Simulation summary

polar orthorhombic (Pca21) Hf0.5Zr0.5O2 with Ga on 6.25% of the cation sites and compensating vacancies on 1.56% of the O sites, fully relaxed, one Hf15Zr15Ga2O63 SQS, uniform shift-across (SA) switching path through Pbcm, O passing through the cation planes by PBEsol (remark: not checked against measurements) => switching barrier 140.1 meV per formula unit, energy of the reversed state relative to the start, with the dopants left in place 6.5 meV per formula unit, spontaneous polarization (half the charge switched along c) 70.6 μC/cm²